CaLa$_2$Te$_4$ [I$\bar{4}$2d, tetragonal], gap: HSE06, wavelength: 589, thickness: 500 | r2SCAN with independent particles and HSE06's gap | difference in optical absorption threshold between polarizations 0.03 eV | linear absorption coefficient at a wavelength of 589 nm 1.19 per μm | theoretical maximum solar cell efficiency for a film 500 nm thick 19.6 % | ε$_∞$ (IPA) 9.17
MgSc$_4$ON$_4$ [I4/m, tetragonal] | DFT-r2SCAN | volume per atom 11.1 A^3/atom
Li$_2$Cr$_3$Si$_3$ [P6$_3$/mcm, hexagonal] | DFT-r2SCAN | maximum magnetic moment on an individual atom 2.89 Bohr magnetons | magnetic polarization J 0.00 T | unsigned degree of spin polarisation at E$_F$ 0.00 % | ferromagnetic stabilization energy relative to the lowest competing magnetic order -82.5 meV per magnetic atom
BaNi$_2$Cl$_6$ [P$\bar{1}$, triclinic] | r2SCAN+U (remark: the magnetic order is undecided) | maximum magnetic moment on an individual atom 1.69 Bohr magnetons | magnetic polarization J 0.19 T | ferromagnetic stabilization energy relative to the lowest competing magnetic order 0.0 meV per magnetic atom